Simulation summary

| Formula | System | Theory | Remark | Result |
|---|---|---|---|---|
| α-cristobalite SiO2(101) with 4.9 single silanols per nm² | band of the bend of OH bonded to Si (the 2nd highest in wavenumber of 3 such; one mode per cell) at the reacting site after the step O-H* + Si(nPr)(OMe)3 → O-Si(OMe)3* + C3H8, 1.6 nm² cell | DFT (PBEsol) | such values missed their lab check in r2SCAN+rVV10; the product may have lower forms | harmonic vibrational wavenumber ν̃ 1025 cm-1 |
| amorphous Si<sub>3</sub>N<sub>4</sub> slab bearing 4.3 NH<sub>2</sub> and 4.3 NH per square nanometer of surface | band of the antisymmetric N-H stretch of NH2 bonded to Si (the higher in wavenumber of 2 such; one mode per cell) at the reacting site before the step N-H* + Hf(NMe2)4 → N-Hf(NMe2)3* + HNMe2, cell area 1.2 nm² | r2SCAN+rVV10 | such values missed their lab check in r2SCAN+rVV10; one small patch, and a learned potential made the glass | harmonic vibrational wavenumber ν̃ 3603 cm-1; anharmonic wavenumber estimated from a Morse potential 3444 cm-1; harmonic frequency ω of the deuterated analog (D for H) 2656 cm-1 |
| amorphous InGaZnO<sub>4</sub> surface model (OH coverage = 6.9 nm⁻²) | band of the symmetric C-H stretch of CH3 bonded to C (3 modes per cell) at the reacting site after the step O-H* + Si(OEt)4 → O-Si(OEt)3* + EtOH, cell area 1.2 nm² | rev-vdW-DF2 | such values missed their lab check in r2SCAN+rVV10; one small patch, and a learned potential made the glass; the product may have lower forms | ω<sub>harm</sub> (intensity-weighted mean) 2929 cm-1 |